Within PET-OMat-S+D3(BJ) (machine-learned potential), C2HgN2O2 (Cmce) (at 4.5 GPa) is found to have a mean atomic volume of 13.0 Å³/atom. Within MACE-MPA-0 (machine-learned potential), Au<sub>2</sub>CoSn (#216) is found to have a lowest q = 0 optical phonon frequency ν<sub>opt</sub> (minus sign if imaginary) of 84.18 cm^-1. MnNi<sub>3</sub>S<sub>4</sub> (#215) was studied in DFT-r2SCAN, where its Poisson's ratio (Hill) equals 0.295, its longitudinal acoustic velocity (polycrystalline average) equals 5.241 km/s, its shear sound speed (polycrystalline) equals 2.824 km/s and its Debye temperature from elastic constants equals 367.7 K. cesium monoantimonide (CsSb) (#14) was studied in revTPSS, where its hole effective mass m<sub>h</sub>* harmonically averaged over directions equals 0.597 m0.